DFT results

Calculations on Ti substituting for V in VWTaC3 (P3m1) (1 in 4) with DFT-HSE06 yield a N(E) within ~0.4 eV of E_F of 0.321 states/eV per atom.
With DFT-HSE06, we obtain for a neutral Cu-on-Si antisite defect (next to 4 Ir and 1 Si) in orthorhombic Sr2Ir2CuSi3 (Amm2) (32-atom cell, from the pure elements) (remark: doubtful: it includes the strain energy of another functional's geometry) an E_f of 2.1 eV.